When Sn₅Ge₆Si₃ in No. 160 is calculated with PET-OMat-S+D3(BJ) (machine-learned potential), the min. optical phonon freq. at Γ (imag. as negative) is 28.12 cm-1.